ScPdAl [Pnma, No. 62] was studied in r2SCAN, where its occupied Pd d-band center equals -4.09 eV.
MgPdAl [Pnma, No. 62] was studied in r2SCAN, where its occupied Pd d-band center equals -3.84 eV.